Calculated properties

formula  symmetry  method  average volume per atom [Å3/atom]
FeInZn₄O₇  P6₃/mmc  PBE+U  12.5